Simulation summary

| crystal | symmetry | system | theory | result |
|---|---|---|---|---|
| Bi3Ti3O11 | Pn-3 | - | r2SCAN meta-GGA | average volume per atom 11.8 Å^3/atom |
| monoclinic CuSi₂P₃ | Cc | - | r2SCAN meta-GGA | magnetic moment per atom 0.00 μ_B/atom |
| orthorhombic CsNaCaI₃Br | Pnma | - | r2SCAN meta-GGA | ΔHf -1.82 eV per atom |
| monoclinic CaPtAuRhO₆ | P2/m | temperature: 300 | Boltzmann equation in PET-MAD, on a structure that the potential relaxed and DFT didn't | average κL at 300 K (MLIP, BTE) 35.66 W/(m·K); maximum directional lattice thermal conductivity κ_lat at T = 300 K (BTE with MLIP force constants) 41.18 W/(m·K); lowest directional lattice thermal conductivity at 300 K from the Boltzmann transport equation with a machine-learning interatomic potential 29.08 W/(m·K); max-to-min anisotropy ratio of the phonon thermal conductivity at 300 K from BTE calculations with a machine-learned force field 1.42; average lattice thermal conductivity without isotope scattering at 300 K from the Boltzmann transport equation with a machine-learned interatomic potential 35.88 W/(m·K); average phonon linewidth-to-frequency ratio at 300 K from the Boltzmann transport equation with a machine-learned interatomic potential 0.71 % |
| tetragonal CuZn₂AlTe₄ | I4̄ | - | r2SCAN+rVV10 | magnetic moment per atom 0.00 μ_B/atom |
| Be2TeSe | I-42d | - | r2SCAN meta-GGA | r2SCAN electronic dielectric constant 6.34 |
| gadolinium titanate pyrochlore | - | - | r2SCAN meta-GGA | modulus of elasticity in shear 107 GPa; modulus of elasticity in tension 273 GPa |
| PdBi3 | Pnma | - | PBEsol with the coupling to phonons | γ 8.96 mJ/(mol K²) |
| monoclinic BiAsO₃ | P2₁/c | scheme: MBD-FI, parts: layers | HSE06+MBD-FI (on r2SCAN+D4's structures) | exfoliation energy at the HSE06+MBD-FI level 24.0 meV Å⁻² |
| LiO2 | R-3m | - | DFT-LDA | density ρ 2.60 g/cm³; signed distance to the hull of all other phases (positive above) 12 meV/atom; electronic DOS g(EF) 0.31 per eV per atom |
| rhombohedral CdGe₆Te₇ | R3m | - | HSE06 hybrid DFT | theoretical bandgap 1.00 eV |
| rhombohedral cadmium cyanamide (CdCN₂) | R3̄m | - | HSE06 hybrid DFT | ΔHf 0.09 eV per atom |